Simulation summary

Within r2SCAN+rVV10 on rescaled rev-vdW-DF2 geometries, atomic Cl on the Mo(100) surface (1.3 Cl atoms/nm², most stable site) (remark: the same calculation in rev-vdW-DF2 missed its lab check on pure metals) is found to have an E_ads of Cl vs. HCl(g) − ½ H2(g), negative if exothermic of -2.46 eV. Within rev-vdW-DF2, the phosphorus atom adsorbed on the Si/Ti termination of TiSi(210) (axes b < c < a, 1.0 P atoms/nm², most stable site) (remark: this method missed its lab check on pure metals) is found to have a ΔE_P = E(P*) + (3/2) E(H2, gas) − E(*) − E(PH3, gas) of -1.10 eV. Within rev-vdW-DF2 on r2SCAN+rVV10 geometries, one He atom on free-standing monolayer 1H-MoS2 with a vacancy of one Mo and three of its S neighbours (cut from the upper face) (remark: r2SCAN+rVV10 missed its lab check on the few such cases measured; the defect has reconstructed, with an atom moved to another site) is found to have an E_ads in the upper-side physisorption well (negative = bound) of -0.024 eV. Within r2SCAN+rVV10, the reaction InCl(g) → InCl* (adsorption of a growth species) on bare GaAs(111)B surface in its (2×2) phase (1.66 nm² cell) (remark: not checked against measurements; a bond of the slab itself opens) is found to have an energy change on adsorption ΔE of -0.98 eV.